First-principles data

Bi migration in bulk Cu by r2SCAN meta-GGA (remark: this method missed its lab check) -> energy of the substitutional Bi above the most stable state of Bi there 0.00 eV, energy of the pair of substitutional Bi and a vacancy on Cu sites above the most stable state of Bi there 0.55 eV